DFT results

* amorphous oxide of In and Ga in the atomic ratio 1:1, O atom (neighbours In at 2.04 Å (which has 5 O), In at 2.07 Å (5 O), In at 2.10 Å (5 O); 2.58 Å from the defect) at an O vacancy (charge +2; the missing O was bonded to 3 In and 1 Ga; nearest metals In at 2.4 Å, In at 2.5 Å, Ga at 2.7 Å, In at 2.7 Å and Ga at 3.2 Å): HSE06 ΔSCF on r2SCAN geometries (remark: not checked against measurements; a learned potential made the glass; the structure isn't a minimum in HSE06; without the cell's charged background, about 0.2 eV higher per unit of positive charge) O 1s core-level binding energy shift relative to the O average in the defect-free film -0.15 eV
* Mo(110)/monoclinic HfO₂(010)/Mo(110) stack, O atom (bonded to 3 Hf at 2.06 to 2.08 Å; 2.5 Å from the defect's centre; 3.5 Å into the monoclinic HfO2(010) from the electrode's outer plane) at an O vacancy (4.0 Å into the monoclinic HfO2(010) from the electrode's outer plane) in a stack: r2SCAN ΔSCF (remark: atoms' shifts narrowly missed their lab check; one small model of the interface) change in the same atom's O 1s binding energy on introducing the defect -0.07 eV
* bare monoclinic ZrO2(-111), O atom (bonded to C and Si) of intact adsorbed Si(OEt)4, coverage 0.75 per nm²: HSE06 ΔSCF on r2SCAN+rVV10 geometries (remark: not checked against measurements) O 1s binding energy minus that of O attached to C and Si in gas-phase Si(OC2H5)4 -0.39 eV
* cuprite cuprous oxide, nearest-neighbor Na(Cu)–Zn(Cu) pair, charge -1, atom: O with 3 Cu at 1.84 to 1.91 Å, 1 Zn at 2.05 Å and 1 Na at 2.48 Å, 2.1 Å from the defect: r2SCAN ΔSCF (remark: such values missed their lab check; less sure, as charge may have moved towards the hole) O 1s XPS chemical shift relative to the defect-free host -1.03 eV, final-state relaxation contribution to the O 1s BE shift from the perfect-lattice value -0.25 eV
* monoclinic HfO2 [P21/c], Ca on Hf's site next to Ti on Hf's site, charge -2, atom: O with 1 Ti at 1.78 Å, 1 Hf at 2.13 Å and 1 Ca at 2.28 Å, 1.8 Å from the defect: PBEsol ΔSCF on r2SCAN geometries (remark: such values missed their lab check) O 1s BE shift referenced to the same crystallographic site in the pristine host -0.52 eV, O 1s core-level binding energy shift relative to the average over O sites in the perfect crystal -0.76 eV
* amorphous oxide of In and Zn in the atomic ratio 1:2, O atom (of a hydroxyl; neighbours Zn at 1.97 Å (which has 4 O), Zn at 2.02 Å (4 O), Zn at 2.14 Å (4 O); H at 0.969 Å; 0.97 Å from the defect) at interstitial H (charge -1; as a hydroxyl; nearest metals Zn at 2.5 Å, Zn at 2.6 Å, Zn at 2.7 Å, Zn at 2.8 Å and Zn at 2.9 Å): HSE06 ΔSCF on r2SCAN geometries (remark: a learned potential made the glass; it may ionize in a larger cell; metals trap two of the electrons, and in HSE06 such forms are almost never as stable as charge +1; includes a lasting rearrangement of the glass; without the cell's charged background, about 0.2 eV higher per unit of positive charge) O 1s core-level binding energy shift relative to the O average in the defect-free film 1.71 eV
* amorphous indium gallium zinc oxide with an atomic ratio of In:Ga:Zn = 1:2:1, O atom (neighbours Ga at 1.82 Å (which has 4 O), Ga at 1.85 Å (4 O), In at 2.30 Å (4 O); 3.62 Å from the defect) at an O vacancy (charge 0; the missing O was bonded to 1 In and 3 Ga; nearest metals Ga at 1.4 Å, In at 2.0 Å, Ga at 2.3 Å, Ga at 2.6 Å and Ga at 3.5 Å): r2SCAN ΔSCF (remark: not checked against measurements; a learned potential made the glass) O 1s core-level binding energy shift relative to the O average in the defect-free film -0.15 eV
* HfSiO4 [I41/amd], Y on Hf's site next to a vacancy of O, charge -1, atom: O with 1 Si at 1.61 Å, 1 Hf at 2.18 Å and 1 Y at 2.24 Å, 2.2 Å from the defect: HSE06 ΔSCF on r2SCAN geometries (remark: such values missed their lab check) O 1s XPS chemical shift relative to the defect-free host -0.67 eV